{"compound": "monoclinic ordered In0.125Al0.875N", "space_group": "Cm, monoclinic", "system": "potassium-for-indium substitution (K(In)), ordered phase of the alloy", "method": "r2SCAN with HSE06 band edges + a polaron self-interaction correction", "remark": "such peaks were too low in GaN", "emission peak if radiative (electron capture at charge -1) [eV]": 1.13}
{"compound": "polar orthorhombic ZrO2", "system": "gadolinium-for-zirconium substitution (Gd(Zr))", "method": "r2SCAN with HSE06 band edges + a polaron self-interaction correction", "remark": "a charge may not be stable; such peaks were too low in GaN; this method missed its lab check on levels", "emission peak if radiative (electron capture at charge 0) [eV]": 3.69}
{"compound": "cubic ordered In0.75Al0.25As", "space_group": "P-43m, cubic", "system": "antimony-for-aluminum substitution (Sb(Al)), ordered phase of the alloy", "method": "r2SCAN+rVV10 with HSE06 band edges", "remark": "such peaks were too low in GaN", "emission peak if radiative (hole capture at charge +1) [eV]": 0.41}
{"compound": "beta-Si3N4", "system": "manganese at an interstitial site (Mn(i))", "method": "r2SCAN with HSE06 band edges", "remark": "a lower state may be missing; such peaks were too low in GaN", "emission peak if radiative (electron capture at charge +2) [eV]": 2.43}
{"compound": "zinc-blende InP", "system": "platinum-for-indium substitution (Pt(In))", "method": "r2SCAN+rVV10 with HSE06 band edges", "remark": "such peaks were too low in GaN", "emission peak if radiative (hole capture at charge -1) [eV]": 0.72}
{"compound": "C-type Y2O3", "system": "gold-for-yttrium substitution (Au(Y)), Wyckoff position 24d, coordinated by 6 O at an average distance of 2.28 Å", "method": "r2SCAN with HSE06 band edges", "remark": "may be too deep; such peaks were too low in GaN", "emission peak if radiative (hole capture at charge -1) [eV]": 1.32}
{"compound": "alpha-Al2O3", "space_group": "R-3c, rhombohedral", "system": "carbon-for-oxygen substitution (C(O))", "method": "r2SCAN with HSE06 band edges", "remark": "such peaks were too low in GaN", "emission peak if radiative (electron capture at charge 0) [eV]": 2.84}
{"compound": "2H-MoS2", "space_group": "P63/mmc", "system": "C on S's site", "method": "r2SCAN+rVV10 with HSE06 band edges", "remark": "such peaks were too low in GaN", "emission peak if radiative (electron capture at charge 0) [eV]": 0.67}
{"compound": "rutile SnO2", "space_group": "P42/mnm", "system": "vanadium (V, which isn't a vacancy) on Sn's site", "method": "r2SCAN with HSE06 band edges", "remark": "such peaks were too low in GaN; this method missed its lab check on levels", "emission peak if radiative (hole capture at charge 0) [eV]": 0.99}
{"compound": "Si2ON2", "space_group": "Cmc21", "system": "C on Si's site", "method": "r2SCAN with HSE06 band edges", "remark": "an unsure finite-size correction; such peaks were too low in GaN", "emission peak if radiative (hole capture at charge -2) [eV]": 3.04}
{"compound": "trigonal Te", "space_group": "P3121", "system": "interstitial B", "method": "r2SCAN+rVV10 with HSE06 band edges", "remark": "an unsure finite-size correction; a lower state may be missing; a charge may not be stable; such peaks were too low in GaN; this method missed its lab check on levels", "emission peak if radiative (hole capture at charge 0) [eV]": 0.25}
{"compound": "hafnon (HfSiO4)", "system": "titanium-for-silicon substitution (Ti(Si))", "method": "r2SCAN with HSE06 band edges", "remark": "such peaks were too low in GaN; this method missed its lab check on levels", "emission peak if radiative (hole capture at charge -1) [eV]": 4.77}
{"compound": "zinc-blende AlAs", "space_group": "F-43m, cubic", "system": "fluorine-for-arsenic substitution (F(As))", "method": "r2SCAN with HSE06 band edges", "remark": "such peaks were too low in GaN", "emission peak if radiative (electron capture at charge +2) [eV]": 0.78}
{"compound": "bixbyite In2O3", "space_group": "Ia-3, cubic", "system": "rhenium-for-indium substitution (Re(In)), Wyckoff position 24d, coordinated by 6 O at an average distance of 2.19 Å", "method": "r2SCAN with HSE06 band edges", "remark": "a lower state may be missing; such peaks were too low in GaN", "emission peak if radiative (hole capture at charge +2) [eV]": 0.64}
{"compound": "h-BN", "space_group": "P63/mmc", "system": "C on N's site", "method": "r2SCAN+rVV10 with HSE06 band edges", "remark": "such peaks were too low in GaN; this method missed its lab check on levels", "emission peak if radiative (electron capture at charge 0) [eV]": 2.61}
{"compound": "ferroelectric LiNbO3", "space_group": "R3c", "system": "H on O's site", "method": "r2SCAN with HSE06 band edges + a polaron self-interaction correction", "remark": "such peaks were too low in GaN; this method missed its lab check on levels", "emission peak if radiative (hole capture at charge 0) [eV]": 3.31}